harmonic transition-state theory on optB88-vdW//rev-vdW-DF2 predicts that the reaction Al(N(CH3)2)2(Me-amd)* → Al(N(CH3)2)2* + Me-amd* on Al/Rh-terminated RhAl(110) (Me-amd: N,N'-dimethylacetamidinate) (remark: the same calculation in rev-vdW-DF2 missed its lab check on barriers; the barrier may be far too high, as the path may not begin at the reactant's lowest pose) has a log10 k_f(200 °C) in s⁻¹ of 9.3, a log10 k_f(300 °C) in s⁻¹ of 10.1, a log10 k_f(400 °C) in s⁻¹ of 10.7, a log10 k_b (s⁻¹ per site, unit coverages) at 300 °C of 8.4 and a log10 of the reactive sticking probability at 300 °C of 0.0.

harmonic transition-state theory on rev-vdW-DF2 predicts that CH₄(a) → CH₃(a) + H(a) on the Si-terminated (110) face of Mo₃Si (remark: this method missed its lab check on barriers; the barrier may be too low, as DFT didn't follow the whole path) has a log10 k_f(200 °C) in s⁻¹ of -0.2, a log10 k_f(300 °C) in s⁻¹ of 1.5, a log10 k_f(400 °C) in s⁻¹ of 2.7, a log10 k_b (s⁻¹ per site, unit coverages) at 300 °C of 5.2 and a log10 of the reactive sticking probability at 300 °C of -9.8.